DFT results

Compound & Symmetry & Case & experimental value & Method & Remark & Result \\
\hline
NbMoReWS8 & Pmm2 & - & - & PBE+D3(BJ) & - & formation energy -0.92 eV/atom \\
In4GaAlN6 & P3m1 & - & - & RPBE & - & mean electron effective mass 0.07 m_e \\
AgLiTa$_{2}$O$_{6}$ & R3 & - & - & DFT (PBE) & - & volume 11.9 Å³/atom \\
InBN$_{2}$ & P$\bar{6}$m2 & - & - & PET-OMAD-S (machine-learned potential) & - & lowest optical phonon at the zone centre (negative if imaginary) -688.4 cm⁻¹ \\
β-K$_{2}$Hg$_{3}$Ge$_{2}$S$_{8}$ & - & -1.5% uniaxial strain along [100] & - & CHGNet 0.3.0 (machine-learned potential) & - & energy relative to the unstrained cell 0.189 meV/atom; uniaxial stress, positive in tension -0.126 GPa \\
Ga2AlAs2Sb & P3m1 & +1% uniaxial strain along [11-20] & - & PET-OMat-S (machine-learned potential) & - & volume 25.9 Å³/atom \\
CsPbI$_{2}$Br perovskite & P4/mmm & - & - & DFT (PBEsol) & doubtful & energy relative to the Pmmm structure -11.61 meV/atom \\
α-gallium(III) nitride & - & +1.2% biaxial strain in the (11-20) plane & unstrained GaN (wurtzite, P63mc): band gap = 3.42 eV & GLLB-SC & - & theoretical band gap 2.63 eV \\
TiReGe & P-62m & - & - & SevenNet-0 (machine-learned potential) & - & shear modulus (Hill average) 36.80 GPa; Young's modulus (Hill average) 103.9 GPa; elastic constant C11 265.5 GPa; elastic constant C12 197.8 GPa; elastic constant C13 167.8 GPa; elastic constant C33 207.6 GPa \\
K3TaO8 & I-42m & +1.6% biaxial strain in the (001) plane, other dimensions held & - & DFT (PBEsol) & - & theoretical band gap 3.14 eV \\
In$_{2}$GaPAs$_{2}$ & Imm2 & - & - & PET-OMat-S (machine-learned potential) & without LO-TO splitting & highest zone-center phonon frequency 303 cm-1 \\
Ba$_{2}$ZrSnO$_{6}$ & P4/mmm & - & - & DFT (PBE) & - & static dielectric constant 37.3 \\
PbCd$_{4}$Se$_{5}$ & Imm2 & +0.75% biaxial strain in the (010) plane & - & WC & - & hole mass (harmonic mean over directions) 1.719 m_e \\
VMoC$_{2}$ & P4/mmm & - & - & DFT (PBEsol) & - & elastic constant C13 153.3 GPa; elastic constant C33 738.7 GPa; elastic constant C44 164.3 GPa; Poisson's ratio (Hill average) 0.248; longitudinal speed of sound in a polycrystal 9.185 km/s; transverse speed of sound in a polycrystal 5.315 km/s \\
B2 MnPd & Pm-3m & - & - & SCAN & not the ground state; doubtful & mean Fermi velocity 5.519 10⁵ m/s \\
B$_{13}$Si$_{2}$ & R$\bar{3}$m & - & - & DFT (PBE) & without LO-TO splitting & highest zone-center phonon frequency 999 cm-1 \\